Formula & Space group & Case & Functional & Remark & Valence band maximum below the vacuum level [eV] & lab value \\
\hline
chalcopyrite silver indium telluride (110) & - & 4.6 Å film & r2SCAN meta-GGA & - & 5.63 & - \\
silicon (111) & - & 15.7 Å film, hydrogen-capped & PW91 & - & 4.81 & - \\
Sb$_2$POCl (100) & P4/nmm & 3.9 Å film & DFT (PBEsol) & - & 4.95 & - \\
magnesium oxide (001) & - & 10.5 Å film & r2SCAN meta-GGA & - & 5.45 & MgO (Fm-3m): ionisation energy = 6.7 eV (MIES) \\
barium chloride & - & (001) thin film, about 9 Å thick & HSE06 hybrid DFT & - & 7.75 & - \\
chalcopyrite AgInSe2 & I-42d & (110) surface, 8.6 Å film & PBE+D3 & - & 5.54 & - \\
Hg$_2$SeTe (010) & Pmc2$_1$ & 7.7 Å film & r²SCAN+D3(BJ) & - & 5.08 & - \\
GeSiO$_4$ (010) & Cmmm & 9.2 Å film & DFT (PBE) & - & 7.80 & - \\
indium nitride (11-20) & - & 5.3 Å film & DFT (PBE) & - & 5.20 & - \\
1T-PtSe2 & P-3m1 & sheet, 1 layer & optB88-vdW & - & 5.83 & - \\
BYNO (110) & Fm-3m & 12.0 Å film & DFT (PBEsol) & - & 5.23 & - \\
tungsten ditelluride & - & isolated sheet & HSE06 hybrid DFT & - & 5.03 & - \\
Mo3SSe3Te2 & Cm & sheet, 2 layers & DFT-LDA & doubtful & 5.34 & - \\
WSSe & P-3m1 & isolated sheet, 4 layers & optB88-vdW & - & 5.31 & - \\
GST124 & - & isolated sheet & DFT (PBEsol) & doubtful & 5.16 & - \\
zincblende aluminum phosphide (110) & F-43m & 5.8 Å film & WC & - & 5.57 & - \\